Computed values

At the HSE06 level, Ba2AuP in #63 shows a calculated energy gap of 0.66 eV. According to r²SCAN, tantalum dioxide bromide in #204 has a calculated energy gap of 2.31 eV.